First-principles data

r2SCAN predicts that ScSbSe3 [R3m, No. 160] has an effective mass of electrons of 0.75 m_0.
PBE gives In2Ga3P4As [Imm2, No. 44] an effective mass of electrons of 0.05 m_0.
MS2 predicts that SiGeO4 [F-43m, No. 216] has an effective mass of electrons of 0.46 m_0.
PBE predicts that Pb3ZrTi2O9 [Pmm2] (+1% biaxial strain in the (001) plane) (remark: doubtful) has an effective mass of electrons of 1.25 m_0.
GLLB-SC predicts that BeCd3S2Se2 [P3m1] (+1% biaxial strain in the (11-20) plane) has an effective mass of electrons of 0.17 m_0.
TPSS predicts that Sr2BiTaO6 [Pmm2] has an effective mass of electrons of 2.65 m_0.
PBE predicts that orthorhombic tridymite (silicon(IV) oxide) [C2221, No. 20] (-1.5% uniaxial strain parallel to [010]) has an effective mass of electrons of 7.37 m_0. Measurements on SiO2 (amorphous) find an electron mass of 0.5 m_e (film, tunnelling effective mass, thermally grown thin oxide, Fowler-Nordheim tunnelling).
PBE predicts that lead tin titanium oxide (Pb2SnTiO6) [P4/mmm, No. 123] (remark: doubtful) has an effective mass of electrons of 0.71 m_0.